crystal	space group	case	theory	remark	result
ordered SrSe0.25S0.5Te0.25	Pmmm, no. 47	-	HSE	without LO-TO splitting	highest-frequency Γ mode without LO–TO splitting 217 cm^-1
KB3S5	P1, no. 1	+2.4% [010] uniaxial strain, lateral dimensions fixed	r²SCAN	-	E_strained − E_unstrained 5.061 meV per atom; uniaxial stress σ (positive in tension) 3.161 GPa
HfCu2	P6/mmm, no. 191	-	N12	-	minimum optical phonon frequency ω_min at the Γ point (imaginary modes negative) 132.3 cm^-1
BaMgZnGa2	I-4m2, no. 119	uniaxially strained by +1% along [110]	DFT-LDA	-	electronic DOS in a window of about ±0.2 eV centered on the Fermi energy 0.465 states/eV per atom
ordered Rb2S0.5Se0.5	P4/mmm, no. 123	fixed K4SSe cell	WC	-	theoretical minimum direct band gap 2.143 eV
Li4HgN2	R-3m, no. 166	-	SevenNet-0 (machine-learned potential)	-	B0 66 GPa
CZTS	P-42m, no. 111	(001) in-plane biaxial strain of -1.2%	GGA-PBEsol	-	electronic DOS in a window of about ±0.2 eV centered on the Fermi energy 0.068 states/eV per atom; E_strained − E_unstrained 1.546 meV per atom; half-trace of the in-plane stress tensor (compression negative) -1.083 GPa
Y3PSe2	P-3m1	-	r²SCAN	-	phonon-limited basal-plane resistivity at 300 K 25.92 micro-ohm cm; phonon contribution to the c-axis resistivity at 300 K 24.18 micro-ohm cm; electron-phonon coupling parameter 0.458; electron MFP at 300 K 6.028 nm
Zr3Se2	I4/mmm, no. 139	-	TASK	-	electronic DOS in a window of about ±0.4 eV centered on the Fermi energy 0.371 states/eV per atom
BaAg2GeSSe3	P1, no. 1	uniaxially strained by +1% along [100]	evGW0@r²SCAN	-	theoretical energy gap 1.38 eV
ordered Si0.5Ge0.5O2	P1, no. 1	(100) in-plane biaxial strain of +0.5%	HSE	-	theoretical minimum direct band gap 6.440 eV
NiPt2	I4/mmm, no. 139	-	r²SCAN	-	net spin moment 0.58 Bohr magnetons per atom